Computed values

| formula | symmetry | system | method | remark | result |
|---|---|---|---|---|---|
| otherwise clean Ge(001)-(2×1) surface | - | reaction CH3* + H* → CH4(g) (recombinative desorption) at facing atoms of two dimer rows (Ge-CH3 and Ge-H), 2.56 nm² cell | transition-state theory on RPBE//r2SCAN+rVV10 | r2SCAN+rVV10 missed its lab check on barriers | log10 of the rate constant of crossing the barrier in s⁻¹ (300 °C) -3.4; log10 of the rate constant of crossing the barrier in s⁻¹ (400 °C) -1.0; log10 of the rate constant of crossing the barrier in s⁻¹ (500 °C) 0.8 |
| the aqueous cleavage of the Si-O bond of Si(CH3)(OH)2-OH (a cluster model of a low-k organosilicate) by acid hydrolysis with H3O⁺ | - | 3 further explicit waters, etchant at 1 mol/L, associative path | ωB97M-V/C-PCM//B3LYP-D4 | this method missed its lab check; in ωB97M-V/SMD it lies below a neighboring minimum, so is no barrier from that side; probably too high, as the hydronium must stay beside the bond | Gibbs energy of the first transition state relative to the separated reactants (Si-O forms and H transfer, 25 °C) 70.0 kJ/mol; Gibbs energy of the second transition state relative to the separated reactants (Si-O breaks and H transfer, 25 °C) 67.1 kJ/mol |
| SiBr2CH3(a) → SiBrCH3(a) + Br(a) on the W(110) facet | - | - | rev-vdW-DF2 | further bonds break past the saddle | magnitude of the transition state's imaginary frequency (rigid slab) 22 cm-1; net Bader charge on the adsorbate in the transition state -0.46 e; zero-point correction to the forward barrier -0.01 eV |
| amorphous Ga-Zn oxide (Ga:Zn = 2:1) | - | O atom (bonded to 2 Ga and 2 Zn; to 2 Ga and 1 Zn without the defect; 2.57 Å from the defect) at an O vacancy (charge +2; the missing O was bonded to 2 Ga and 1 Zn; nearest metals Ga at 2.0 Å, Ga at 2.3 Å, Zn at 2.5 Å, Ga at 3.1 Å and Ga at 3.4 Å) | LAK on r2SCAN geometries | such values missed their lab check; a learned potential made the glass; includes a lasting rearrangement of the glass; the sign means little, as η is near 1 | quadrupole coupling C_Q of ¹⁷O 2.82 MHz |
| YAl3N4 | Cm | Be on Al's site, an ordered alloy, on the 2a site with 4 N neighbours at a mean 1.92 Å | r2SCAN with HSE06 band edges | the host's gap may be too narrow; this method missed its lab check | transition level above valence band (0/-1) 1.25 eV; transition level below conduction band (0/-1) 2.46 eV |
| reaction HfI4(gas) + 4/3 Si3H8(gas) ⟶ HfSi2(solid) + 2 SiI2(gas) + 16/3 H2(gas) | - | - | r2SCAN+rVV10//rev-vdW-DF2 | this method missed its lab check, putting depositions too far uphill | electronic reaction energy 3.30 eV; reaction free energy with each gas at 1 bar (200 °C) 0.37 eV; reaction free energy with each gas at 1 bar (300 °C) -0.17 eV; reaction free energy with each gas at 1 bar (400 °C) -0.72 eV |
| amorphous ternary oxide containing indium and zinc in a mole ratio of 1 to 3 | - | O atom (neighbours Zn at 1.93 Å (which has 4 O), Zn at 1.94 Å (4 O), Zn at 1.94 Å (4 O), In at 2.26 Å (6 O)), defect-free, quenched sample 5, 1 eV broadening, energy scale calibrated to ZnO's measured peak | LAK with a full core hole on r2SCAN geometries | not checked against measurements; a learned potential made the glass | peak cross-section of the O K-edge absorption (1st of 3 peaks) 0.85 Mb; peak cross-section of the O K-edge absorption (2nd of 3 peaks) 0.90 Mb; peak cross-section of the O K-edge absorption (3rd of 3 peaks) 0.52 Mb |
| ferroelectric orthorhombic HfO2 | - | La incorporated on the Hf sublattice (La_{Hf}), charge +2, spin 3/2, about C1 symmetry, nucleus: O with 1 O at 2.08 Å, 2 Hf at 2.09 to 2.11 Å and 1 La at 2.31 Å, 5.19 Å from the atom with the most spin | hybrid DFT (HSE06) | a lower, rearranged state exists; the ground state is unsure; the defect's images may have set the spin's place; the electron may be partly the host's own | principal ¹⁷O hyperfine value (smallest in size) 9.12 MHz; principal ¹⁷O hyperfine value (middle in size) 9.41 MHz; principal ¹⁷O hyperfine value (largest in size) -77.3 MHz; core-polarization part of the isotropic ¹⁷O hyperfine coupling 24.9 MHz |
| Ti | P6_3/mmc, no. 194 | suspended (0001)-oriented film, 0.7 nm in thickness,, 3 atomic layers, 300 K, current along [1-100] | DFT (r2SCAN) | not checked against measurements; magnetic here, unlike the bulk, perhaps spuriously; functionals differ widely on its moments | ballistic conductance per width (Fermi level shifted by -0.2 eV) 7.99 G₀/nm; ballistic conductance per width (Fermi level shifted by -0.1 eV) 8.25 G₀/nm; ballistic conductance per width (Fermi level shifted by +0.1 eV) 6.91 G₀/nm; ballistic conductance per width (Fermi level shifted by +0.2 eV) 6.65 G₀/nm |
| reactant complex of the gas-phase protolysis Ti(N(CH3)2)3Cp + CH3OH → Ti(N(CH3)2)2(CH3O)Cp + HN(CH3)2 | - | singlet | ωB97X-D3(BJ) | - | entropy at 298 K and 1 bar relative to the separated reactants -165.5 J/(mol K); total Hirshfeld charge on the first reactant's atoms 0.07 e |
| third intermediate in the aqueous cleavage of the Si-O bond of SiF3-OHf(OH)3 (a cluster model of a silicate of Hf) by OH⁻ | - | 3 further explicit waters, etchant at 1 mol/L, associative path; at this point: adduct | ωB97M-V/SMD//B3LYP-D4 | - | Si-O Wiberg bond order (bond to the leaving group) 0.44; intrinsic atomic orbital charge on the central Si 1.93 e; intrinsic atomic orbital charge on the leaving O -0.83 e |
| Al2SbAs | P-4m2, no. 115 | Na incorporated on the Al sublattice (Na_{Al}), an ordered alloy | hybrid DFT (HSE06) | a further charge may be stable | highest stable charge 0.00 e; lowest stable charge -2 e |
| α-cristobalite SiO2(101) with 4.9 single silanols per nm² | - | loss peak (mostly the antisymmetric C-H stretch of CH3 bonded to N; the lower in wavenumber of 2 such) in the infrared difference spectrum (after less before, reacting groups only, field normal to the surface, 20 cm-1 line width) of the step O-Hf(C5H5)(NMe2)(OH)* + H2O → O-Hf(C5H5)(OH)2* + HNMe2 (earlier: HfCp(NMe2)3 binds at O-H and loses NMe2 as HNMe2, then H2O replaces the grafted group's NMe2 with OH, releasing HNMe2), 1.6 nm² cell | r2SCAN+rVV10 | not checked against measurements; the product may have lower forms | infrared intensity lost (per cell, as that of one line of the same height) 30 km/mol |
| beta-Ga2O3 (010) (clean surface) | - | surface Ga atom (bonded to H and 3 O; 0.1 Å above the adsorbate-free surface's top heavy atom) beside reacted Si2H6 (split into H5Si2 (on O) and H (on Ga)), coverage 0.73 per nm² | HSE06 ΔSCF on r2SCAN+rVV10 geometries | its lab check passed, but had no case like this; the surface is metastable, as it has a lower form; other products may be lower | core-level Ga 2p3/2 binding-energy shift (relative to the substrate's own line) 0.07 eV |
| wurtzite CdS | P6_3mc, no. 186 | Ir incorporated on the Cd sublattice (Ir_{Cd}) | DD-RSH-CAM | - | emission width at 300 K (electron capture at charge +1) 0.40 eV |
| Si2CN4 | Aea2 | Cu on C's site, with the pure elements as reservoirs | hybrid DFT (HSE06) | not checked against measurements | formation energy with Fermi level at valence band top (charge +1) 4.80 eV; formation energy with Fermi level at valence band top (charge -1) 8.04 eV; formation energy with Fermi level at valence band top (charge -2) 11.34 eV; formation energy with Fermi level at valence band top (charge -3) 15.34 eV |
| gaseous Ir(MeCp)(CO) | - | name: carbonyl(methylcyclopentadienyl)iridium | G0W0@ωB97X-D3(BJ)//ωB97X-D3(BJ) | not checked against measurements; a ground state's spin is unsure | binding energy of occupied level 19 (counted from the highest, with levels of like energy grouped) 15.0 eV; binding energy of occupied level 20 (counted from the highest, with levels of like energy grouped) 15.8 eV; binding energy of occupied level 21 (counted from the highest, with levels of like energy grouped) 17.3 eV; binding energy of occupied level 22 (counted from the highest, with levels of like energy grouped) 18.2 eV; binding energy of occupied level 23 (counted from the highest, with levels of like energy grouped) 18.4 eV; binding energy of occupied level 24 (counted from the highest, with levels of like energy grouped) 18.5 eV |
| clean Rh(111) single-crystal surface | - | ordered monolayer of the phosphonic acid C7H9O3P (R-PO(OH)2 → RPO3H* + ½ H2, R = benzyl) | rev-vdW-DF2 | this kind of calculation missed its lab check | packing density with the lowest energy per molecule (out of 3.22, 4.02 and 4.6) 3.22 molecules/nm² |
| reaction Ni(tmeda)Cl2* → Ni(CH3N(CH3)CH2CHN(CH3)CH3)Cl2* + H* on Al/Ni-terminated NiAl(110) precovered with 7.3 CH3 per nm² | - | 1.64 nm² cell, tmeda: tetramethylethylenediamine | r2SCAN+rVV10//rev-vdW-DF2 | the same calculation in rev-vdW-DF2 missed its lab check on clean surfaces' barriers; may be bound too weakly, as this method favours another spin | activation barrier from the adsorbed reactant 3.22 eV; energy of the transition state relative to the gas-phase reactant 2.24 eV; energy of the transition state less that on the clean surface, both relative to the gas 1.42 eV |
| clean (010) face of orthorhombic NiSi (Pnma, shortest axis b) | - | Hf atom (in HfI2; bonded to 2 I, and to 3 Si and 3 Ni of the surface) of reacted HfI4 (split into HfI2 (on Ni and Si), I (on Ni) and I (on Si)), coverage 0.89 per nm² | r2SCAN on r2SCAN+rVV10 geometries | the thin slab distorts; the surface is metastable, as it has a lower form; other products may be lower | Bader charge of Hf (ground state) 1.60 e; Bader charge of Hf (with the core hole, counting its charge) 1.09 e; adsorbate's gain of Bader electrons with the core hole (which overstates the charge transfer) 1.38 |
| anion-doped polar o-Hf0.5Zr0.5O2 with 3.12% of the anion sites occupied by N and 1.56% of the O sites vacant as charge compensation | - | (111) film at -2% biaxial strain, one quasi-random Hf16Zr16O61N2 cell, uniform polarization reversal with oxygen crossing the cation planes, through Pbcm | DFT (PBEsol) | not checked against measurements | switching barrier 153.7 meV per formula unit; energy of the reversed state relative to the start, with the dopants left in place 20.5 meV per formula unit; spontaneous polarization (half the charge switched along c) 66.1 μC/cm² |
| antimony interstitial in amorphous AlN | - | charge +1, Fermi level at mid-gap, mean over cells' lowest sites | r2SCAN+rVV10 on r2SCAN geometries | not checked against measurements; a learned potential made the glass; the glass settled further in some cells | solution energy (against bulk Sb) 2.34 eV; solution energy (against a free Sb atom) -0.46 eV |
| plasma-free ALD of Co from dicarbonyl(cyclopentadienyl)cobalt and O3 on Co(0001) | - | doses: 10 Pa for 2 s then 100 Pa for 10 s, with 5 s purges | a mean-field microkinetic model on rev-vdW-DF2 (worse than guessing on published processes) | this model missed its lab check; the growth of metal is probably false, as such processes give oxides; may miss an oxide, with no Hubbard U; the model has no sink for the precursor's carbon, so any that stays limits growth; rests on which adsorbates are assumed to crowd each other; the precursor may go on decomposing, so the real window may end far lower; the film may be impure | lowest temperature of the ALD window (scanned from 50 to 400 °C) 200 °C |
| wurtzite AlN | - | complex of Ca incorporated on the Al sublattice and Zn incorporated on the Al sublattice (Ca_{Al}–Zn_{Al}), charge +1, spin 3/2, about Cs symmetry, nucleus: Al with 4 N at 1.85 to 1.95 Å, 1.95 Å from the atom with the most spin, mean of 2 alike | PBEsol on HSE06 geometries | a state with opposed spins is lower; the ground state is unsure | quadrupole coupling eQVzz/h of ²⁷Al 8.82 MHz; net spin on the atom (in its Voronoi cell) 0.002 electrons |